Calculated properties

Formula, System, Method, Remark, IR band intensity per simulation cell (electric field along the surface normal) [km/mol]
"hydroxylated α-cristobalite SiO₂(101) (single silanols, 4.9 OH/nm²)", "band of the bend of OH bonded to Al (mixed with the motion of the slab's own bonds; the lower in wavenumber of 2 such; one mode per cell) at the reacting site before the step Al-O-H* + Hf(NMe2)4 → Al-O-Hf(NMe2)3* + HNMe2 (earlier: AlMe3 monomer binds at O-H and loses Me as CH4, then H2O replaces the grafted group's Me with OH, releasing CH4 (twice)), 1.6 nm² per periodic cell", rev-vdW-DF2, "not checked against measurements; less sure, as it couples to atoms that were held", 0.7